1. SiO₂/4H-SiC (polar faces), C atom (bonded to 4 Si at 1.87 to 2.01 Å; 2.9 Å from the defect's centre; 1.5 Å into the 4H-SiC from the interface at the Si face (0001) of 4H-SiC) at a C vacancy (charge 0; 3.8 Å into the 4H-SiC from the interface at the Si face (0001) of 4H-SiC) in a stack: HSE (remark: one small model of the interface) IAO atomic charge of carbon in the electronic ground state -1.02 e